First-principles data

Formula & Case & Functional & Remark & Result \\
\hline
C₂H₄ adsorbed on the clean, buckled-dimer Ge(100)-p(2×2) surface & 0.78 intact molecules per nm² & ωB97M-V//r2SCAN+rVV10 & the same calculation in r2SCAN+rVV10 missed its lab check & E_ad (negative values indicate attraction to the surface) -1.42 eV \\
W(110)/wz-Al₀.₇₅Sc₀.₂₅N(0001)/W(110) heterostructure under short-circuit conditions & 8 cation planes thick, ordered alloy with zigzag chains of the rarer cation, bcc W strained to fit the film, abrupt single-domain model, at the interface that the polarization points away from & r2SCAN+rVV10 & not checked against measurements; the electrode is strained by up to 6.7% & areal number density of film Sc to electrode W contacts 12.5 per nm²; closest Sc(film)···W(electrode) contact 2.84 Å; average Sc–W contact length (Sc in the film, W in the electrode) 3.31 Å \\
gaseous CoF(CO)3 & name: tricarbonylfluorocobalt & B2GP-PLYP-D3(BJ)//ωB97X-D3(BJ) & not checked against measurements; spin-contaminated & vertical detachment energy (VDE) of the anion 1.59 eV \\
vapor-phase elimination of atomic O from AsOCl₂ to give AsCl₂ & - & ωB97M-V//ωB97X-D3(BJ) & not checked against measurements & BDE at 0 K 3.20 eV \\
gaseous HfBr(NMe2) & name: bromo(dimethylamido)hafnium & ωB97M-V//ωB97X-D3(BJ) & the spin-orbit correction may lower a closed shell slightly too much & electronic energy of the triplet state with respect to the singlet state 0.66 eV \\
Al/Ir-terminated IrAl(110) with one outermost Al atom replaced by Ni & - & rev-vdW-DF2 & this method missed its lab check on pure metals & substitutional incorporation energy of Ni from its ferromagnetic elemental solid, with the displaced Al placed in solid Al 2.47 eV; impurity segregation energy, E(this site) − E(same site type 4.4 Å deep) 0.15 eV \\
gas-phase dissociative ionization e⁻ + GaMe(iBu) → GaMe⁺ + iBu + 2 e⁻ & - & r2SCAN-D4//ωB97X-D3(BJ) & not checked against measurements & 0 K thermochemical threshold energy 9.01 eV \\
gas-phase dissociation SiH2MeCl⁻ → SiH2Cl⁻ + CH3 & - & ωB97M-V//ωB97X-D3(BJ) & not checked against measurements; the ion is at best metastable & 0 K dissociation energy 1.42 eV \\